Crystal	Symmetry	System	Functional	Remark	Magnetic moment per atom [μB/atom]
(100) Co3Si surface	#139	thickness t = 5.3 Å	r2SCAN meta-GGA	-	1.2
(11-20) Al3Ag3Co surface	#160	thickness t = 4.3 Å	r2SCAN meta-GGA	-	0.3
MnFe2Pt	I4/mmm	(100) surface, 7.2 Å film	MS1	not the ground state	2.5
(11-20) Al6Cu3Mn surface	#156	thickness t = 8.2 Å	r2SCAN meta-GGA	-	0.3
TiVGe	P4/nmm	(001) surface, 7.0 Å film	MVS	-	0.5
(10-10) CrLiRb2I6 surface	#164	thickness t = 6.8 Å	DFT-LDA	-	0.3
MnScSi	-	(100) slab, roughly 8 angstroms thick, using the ordered phase's crystallographic axes, outermost manganese atoms replaced by iron	rVV10	-	0.6
MgCu3O4	Cmmm	-	HSE06 hybrid DFT	-	0.4
CuNi2Co2	-	(10-10) slab, roughly 8 angstroms thick, using the ordered phase's crystallographic axes, outermost nickel atoms replaced by platinum	HSE12s	-	1.2
Fe5Mn2	#2	-	r2SCAN meta-GGA	-	3.0
IrCoRh2Mn2Si2	#115	-	HSE06 hybrid DFT	-	1.3
Y2FeC2	C2/m	(010) surface, 10.0 Å film	HSE06 hybrid DFT	-	0.6
ScCoFeGe2	I-4m2	(100) surface, 7.7 Å film	EV93	-	0.4
(11-20) PdFeLa2O6 surface	#148	thickness t = 11.3 Å	r2SCAN+rVV10	not the ground state	0.4
PdVTe4	#8	atomically thin sheet, 2 ML	DFT (PBEsol)	-	0.0
(100) nickel selenite surface	#62	thickness t = 11.7 Å	HISS	not the ground state	0.4
(100) Co3RhMn4 surface	#139	thickness t = 4.0 Å	HSE06 hybrid DFT	-	3.0
(001) Pd5V2 surface	#15	thickness t = 10.4 Å	HSE06 hybrid DFT	-	0.6
RbFeS2	C2/c	(001) surface, 4.8 Å film	DFT (PBEsol)	-	0.7
(11-20) V2BaF6 surface	#162	thickness t = 5.5 Å	r2SCAN meta-GGA	not the ground state	0.7
WC-type vanadium carbide	-	-	r2SCAN meta-GGA	-	0.4
NiPtCo4	#25	-	DFT-LDA	-	1.2
(100) NiNbSi2 surface	#129	thickness t = 7.1 Å	HISS	-	0.3
PtCo4Fe	-	(10-10) slab, thickness of about 10 Å, with substitution of the outermost Co by Mn	HSE06 hybrid DFT	-	2.3
Ni2CoTa	-	(100) slab, thickness of about 7 Å, with substitution of the outermost Co by Fe	r2SCAN meta-GGA	-	0.4
(110) Ni2PdPtFe6 surface	#99	thickness t = 7.5 Å	AM05	-	1.9
VFe2Pt2	-	(001) film, about 8 Å thick ({110} on the underlying tetragonal axes), with Ni for the outermost Pt	r2SCAN meta-GGA	doubtful	0.9
Ni2PtCo2	-	(10-11) slab, roughly 9 angstroms thick, using the ordered phase's crystallographic axes, outermost cobalt atoms replaced by palladium	TM	-	0.9
Co4HfAs2	#136	-	HSE06 hybrid DFT	-	0.9
copper niobate	-	(100) slab, ~11 Å thick, indexed on the ordered crystal's axes	DFT (PBEsol)	not the ground state	0.1
Al5IrFe4	-	(110) slab, thickness of about 8 Å, with substitution of the outermost Al by Ga	HSE12	-	1.0
(010) VMoW2O8 surface	#65	thickness t = 3.4 Å	HSE06 hybrid DFT	doubtful	0.2